First-principles data

Crystal; System; Theory; Remark; Result
reaction Al(C2H5)3* → Al(C2H5)2* + C2H5* on Al-terminated RuAl(100) precovered with 1.9 dmbd per nm²; 1.61 nm² cell, dmbd: 2,3-dimethylbutadiene; harmonic transition-state theory on RPBE//rev-vdW-DF2; "the layer rearranges into a higher form than its reference, and a lower one may exist; may be too fast, as any rise to the separated fragments isn't counted"; log10 of the unblocked reaction probability per gas-surface encounter at 300 °C (no blocking by the layer) -29.5
the reaction (CH3)3CNH2* → (CH3)3CNH* + H* on Mo(110) precovered with 1.7 C6H6 per nm²; 1.75 nm² cell; harmonic transition-state theory on optB88-vdW//rev-vdW-DF2; "the same calculation in rev-vdW-DF2 missed its lab check on clean surfaces' barriers; any barrier to entering the layer is left out; may be too fast, as any rise to the separated fragments isn't counted"; log10 of the unblocked reaction probability per gas-surface encounter at 300 °C (no blocking by the layer) -0.1
SiH3CH3* → CH3* + SiH3* on I-precovered, Si-terminated TaSi2(10-12) (6.5 I/nm²); slab cell with a surface area of 1.53 nm²; harmonic transition-state theory on r2SCAN+rVV10//rev-vdW-DF2; "the same calculation in rev-vdW-DF2 missed its lab check on clean surfaces' barriers; the barrier may be far too high, as the path may not begin at the reactant's lowest pose; the surface itself rearranges; the search may have missed a lower arrangement of the layer; only an estimate, as no saddle converged"; log10 of the unblocked reaction probability per gas-surface encounter at 300 °C (no blocking by the layer) -19.0
adsorbed Si3H8 splitting into adsorbed SiH3SiH2 and adsorbed SiH3 on the Si-terminated (111) facet of NiSi2, precovered with 7.8 CO nm⁻²; slab cell with a surface area of 1.15 nm²; harmonic transition-state theory on rev-vdW-DF2; "this method missed its lab check on clean surfaces' barriers; the layer has a lower arrangement that the search missed; counts from the reactant's rearranged layer; the top may be too high, as its layer is in a higher form than the reactant's; the layer is metastable; only an estimate, as no saddle converged"; log10 of the unblocked reaction probability per gas-surface encounter at 300 °C (no blocking by the layer) -13.7
elementary step H2O* → OH* + H* on PF3-covered Ir(111) with 2.9 preadsorbed PF3 per nm²; slab cell with a surface area of 1.03 nm²; harmonic transition-state theory on r2SCAN+rVV10//rev-vdW-DF2; "the same calculation in rev-vdW-DF2 missed its lab check on clean surfaces' barriers; any barrier to entering the layer is left out"; log10 of the unblocked reaction probability per gas-surface encounter at 300 °C (no blocking by the layer) -3.7
the reaction MoF5* → MoF4* + F* on Si-terminated tetragonal MoSi2(112) precovered with 5.6 I per nm²; 1.24 nm² cell; harmonic transition-state theory on RPBE//rev-vdW-DF2; "the surface itself rearranges; the layer rearranges into a higher form than its reference, and a lower one may exist; the search may have missed a lower arrangement of the layer; may be too fast, as any rise to the separated fragments isn't counted; further bonds break past the saddle"; log10 of the unblocked reaction probability per gas-surface encounter at 300 °C (no blocking by the layer) -23.4
the reaction H2O* → OH* + H* on Rh(211) precovered with 1.7 (Cp) per nm²; 1.78 nm² cell; harmonic transition-state theory on r2SCAN+rVV10//rev-vdW-DF2; "the same calculation in rev-vdW-DF2 missed its lab check on clean surfaces' barriers; the search may have missed a lower arrangement of the layer; any barrier to entering the layer is left out; the slab's lower magnetic state isn't used"; log10 of the unblocked reaction probability per gas-surface encounter at 300 °C (no blocking by the layer) -1.6
reaction Al(C2H5)3* → Al(C2H5)2* + C2H5* on Al/Sc-terminated Al3Sc(111) precovered with 6.9 Cl per nm²; slab cell with a surface area of 1.16 nm²; harmonic transition-state theory on RPBE//rev-vdW-DF2; "the layer rearranges into a higher form than its reference, and a lower one may exist; any barrier to entering the layer is left out; may be too fast, as any rise to the separated fragments isn't counted"; log10 of the unblocked reaction probability per gas-surface encounter at 300 °C (no blocking by the layer) -24.6
MoI4* → MoI3* + I* over Si-terminated Mo3Si(110) in the presence of 7.4 CH3 per nm²; slab cell with a surface area of 1.35 nm²; harmonic transition-state theory on optB88-vdW//rev-vdW-DF2; "the same calculation in rev-vdW-DF2 missed its lab check on clean surfaces' barriers; the layer has a lower arrangement that the search missed; the layer rearranges into a higher form than its reference, and a lower one may exist; any barrier to entering the layer is left out; only an estimate, as no saddle converged; may be too fast, as any rise to the separated fragments isn't counted"; log10 of the unblocked reaction probability per gas-surface encounter at 300 °C (no blocking by the layer) -6.3
surface reaction Ru(CO)4(ads) → Ru(CO)3(ads) + CO(ads) on Ru(0001) at an initial CO coverage of 3.9 nm⁻²; slab cell with a surface area of 1.02 nm²; harmonic transition-state theory on optB88-vdW//rev-vdW-DF2; "the same calculation in rev-vdW-DF2 missed its lab check on clean surfaces' barriers; the barrier may be far too high, as the top wasn't joined to the reactant; no saddle, as the path falls straight to the products; may be too fast, as any rise to the separated fragments isn't counted"; log10 of the unblocked reaction probability per gas-surface encounter at 300 °C (no blocking by the layer) 0.0
AlH(CH3)2* → AlH(CH3)* + CH3* on Al/Ir-terminated IrAl(110) with 15.6 Ir/nm² preadsorbed; slab cell with a surface area of 1.02 nm²; harmonic transition-state theory on optB88-vdW//rev-vdW-DF2; "the same calculation in rev-vdW-DF2 missed its lab check on clean surfaces' barriers; further bonds break past the saddle"; log10 of the reactive sticking probability at 300 °C 0.0
reaction AlH(CH3)2* → AlH(CH3)* + CH3* on Al/Ni-terminated NiAl(110) precovered with 7.5 CH3 per nm²; slab cell with a surface area of 0.94 nm²; harmonic transition-state theory on r2SCAN+rVV10//rev-vdW-DF2; "the same calculation in rev-vdW-DF2 missed its lab check on clean surfaces' barriers; the barrier may be far too high, as the path may not begin at the reactant's lowest pose; counts from the reactant's rearranged layer; the top may be too high, as its layer is in a higher form than the reactant's"; log10 of the unblocked reaction probability per gas-surface encounter at 300 °C (no blocking by the layer) -1.7